1. Tb3AlBr3 (Pm-3m), (100) facet: r2SCAN molecular H2 adsorption energy (DFT, r2SCAN) -0.30 eV
2. Co3CuGa4 (R3), (10-11) surface: r2SCAN molecular H2 adsorption energy (DFT, r2SCAN) -0.55 eV